Simulation summary

monoclinic HfO₂(1̄11) hydroxylated to 2.3 bridged and 2.3 terminal OH groups/nm², N atom (bonded to 2 C, and to Hf of the surface) of intact adsorbed imidazole, at a coverage of 0.76/nm²
functional: r²SCAN on r²SCAN+rVV10 geometries
ground-state q_Bader(N): -1.36 e
Bader charge of N with the core hole (hole charge included): -1.20 e
adsorbate's uptake of Bader electrons in response to core ionisation (overstates the charge transfer): 0.15

gaseous RhHCl, name: chlorohydridorhodium
functional: ωB97X-D3(BJ)
Rh–H separation: 1.507 Å
Rh–Cl separation: 2.211 Å
Cl–Rh–H valence angle: 93 degrees

a single Sb adatom on Si(111), with one CH3 on each top Si atom, unreacted with the surface
functional: rev-vdW-DF2
remark: the same calculation in r2SCAN+rVV10 missed its lab check
energy gain on adsorption of an isolated atom, E(slab) + E(free atom) − E(adatom/slab): 0.15 eV

a-InGaZnO₄ obtained at a quenching rate of 270 K ps⁻¹, O atom (bonded to 3 In and 1 Ga at 1.89 to 2.35 Å), melt-quench model no. 1, without defects
functional: HSE06 on r²SCAN geometries
remark: such values missed their lab check; a learned potential made the glass
¹⁷O quadrupole coupling constant (C_Q): 1.97 MHz

bond scission in adsorbed AlH₂(N(CH₃)₃) yielding the adsorbates AlH₂ and N(CH₃)₃ on the Ru(0001) facet
functional: non-spin-polarized r²SCAN+rVV10//rev-vdW-DF2
remark: the same calculation in rev-vdW-DF2 missed its lab check; these minima needn't be the lowest
forward energy barrier measured from the nearest reactant-side minimum along the reaction path: 1.551 eV
reverse barrier from the local minimum just after the transition state: 0.592 eV

diamond-cubic Ge (Fd-3m), Mn on Ge's site, net spin 3 μB at charge 0 and 4 μB at charge -1
functional: DD-r²SCAN
remark: may be a broken-symmetry spin state; depends on the cell's size; such values missed their lab check
luminescence band width at 0 K for capture of an electron by the defect with charge 0: 0.05 eV
free-to-bound emission linewidth at 0 K (hole capture in charge state -1): 0.04 eV

bare Cu(111) slab, N atom (bonded to 2 C and Si; one of 3 alike) of intact adsorbed SiH(NMe2)3, at a coverage of 1.14/nm²
functional: r²SCAN+rVV10
nitrogen–carbon bond length: 1.45 Å
nitrogen–silicon bond length: 1.70 Å
height above the topmost non-hydrogen atom of the adsorbate-free surface: 3.8 Å

amorphous phase of SiO₂, reaction Si-O + NH3 → Si-NH2 + H-O of one molecule with one Si-O bond, one representative site, d(Si–O) = 1.63 Å, ∠Si–O–Si = 126°, attacked Si bound to 4 O, leaving O to 2 Si
functional: PBE0-D3(BJ) on r²SCAN+rVV10 geometries
remark: a learned potential made the glass
theoretical Γ-point band gap of the cell before the molecule is introduced: 8.25 eV
theoretical Γ–Γ gap of the periodic cell at the reactant-complex geometry: 7.52 eV
theoretical HOMO–LUMO gap of the transition-state cell at Γ: 7.04 eV
theoretical band gap Eg of the simulation cell (Γ point, product): 7.21 eV

Cl₂ on the TiN(111) surface passivated by a complete layer of NH where the next N layer would be, coverage 1.08 per nm², reacted: split into 2 × Cl (on Ti), 1 Cl-Cl bond opened
functional: r²SCAN+rVV10
remark: an idealized termination
nonlocal dispersion contribution to the adsorption energy: -0.11 eV

Sc-doped wurtzite AlN with Sc on 41.7% of cation sites, zero stress, single Al₂₈Sc₂₀N₄₈ SQS, lowest-energy unconstrained switching path found, 48 f.u. reversed
functional: HSE06 on r²SCAN+rVV10 geometries
remark: not checked against measurements; its saddle is one of uniform reversal
transition-state energy for polarization switching, relative to the initial polar state: 37.1 meV per formula unit

V_O+2H complex in a-InGaZnO (In:Ga:Zn = 5:1:6), averaged across sites
functional: HSE06
remark: a learned potential made the glass; not checked against measurements; the RPA puts such levels lower in energy; some of its traps are shallow in r2SCAN, and may ionise in a larger cell
(2+/0) charge transition level below the CBM: -0.81 eV
(+2/0) charge transition level below the conduction band minimum, after any downhill hop in each charge state: -0.75 eV

hydrogenated amorphous SiCN with 39 atomic percent hydrogen (simulated as Si₃₆N₂₂C₂₈H₅₄), one HF molecule, TS structure at one cell's bottleneck, ring: 13 Si, 10 C, 3 N, center to nearest atom of undisturbed glass: 2 Å, shortest contact: H–H 1.58 Å
functional: r²SCAN+rVV10
remark: the glass is a bond-switching model; for the intact gas, which may also react with the glass
net AIM charge on the molecule: -0.05 e
intramolecular bond length: 0.941 Å
maximum displacement magnitude among the glass matrix atoms: 0.51 Å
strain energy E_strain of the host glass: 0.13 eV

a-Al₂O₃ with OH coverage of 7.2 nm⁻², C atom (bonded to 2 H, and to O and Al of the surface) of intact adsorbed CH2, at a coverage of 0.90/nm²
functional: r²SCAN ΔSCF on r²SCAN+rVV10 geometries
remark: not checked against measurements; one small patch, and a learned potential made the glass; the surface is metastable, as it has a lower form; at best metastable, as a reacted form is lower; a bond of the surface opens
C 1s core-level shift with respect to C bound to 4 H atoms in gaseous CH₄: -0.47 eV
C 1s XPS shift due to initial-state effects, relative to C with 4 bonded H neighbors in CH₄ vapor: 1.29 eV
final-state term of ΔBE(C 1s) vs. gas-phase CH₄ (reference C bonded to 4 H): -1.76 eV

wurtzite AlN (P63mc), P on N's site
functional: HSE06
remark: this charge state isn't settled
shortest P–N bond length, q = +6: 1.71 Å
displacement of P from the lattice site in charge state +6: 1.63 Å
shortest P–N bond length, q = +2: 1.90 Å
displacement of P from the lattice site in charge state +2: 0.45 Å
shortest P–Al bond length, q = +1: 2.21 Å
displacement of P from the lattice site in charge state +1: 0.02 Å

non-crystalline Si₃N₄ with 4.3 surface NH₂ and 4.3 surface NH per square nanometer, reaction N-H* + Hf(MeCp)2Me(OMe) → N-Hf(MeCp)2(OMe)* + CH4 (Hf(MeCp)2Me(OMe) = methoxo(methyl)bis(methylcyclopentadienyl)hafnium) at a full inhibitor layer of butanal (bound by butanal → C4H8O*; 0.9 per nm²), 1.16 nm² of surface per supercell
functional: ωB97M-V//r²SCAN+rVV10
remark: not checked against measurements; its edge-sharing tetrahedra may be unusually reactive; one patch of a glass that a learned potential made; the slab has a lower form
saddle-point energy relative to the isolated reactants: -0.08 eV
activation barrier from the adsorbed state: 1.17 eV
inhibitor-induced shift in transition-state energy (inhibited minus uninhibited surface, each at its best site): -0.05 eV
final-state energy with products adsorbed, relative to reactants at infinite separation: -2.11 eV
ΔEr for non-interacting reactants going to non-interacting products: -1.93 eV

Hf₀.₅Zr₀.₅O₂ in the polar orthorhombic (Pca2₁) phase with anion-site N (6.25%) and compensating vacancies on 3.12% of the O sites, fully relaxed, single Hf₁₆Zr₁₆O₅₈N₄ SQS
functional: LDA
remark: the polar phase is strongly distorted
tr(ε^S)/3 (static, relative): 37.4
static relative permittivity εr along the long axis a at constant strain: 21.9
εb at fixed strain (static): 30.1
static dielectric constant along the polar c axis at fixed strain: 60.3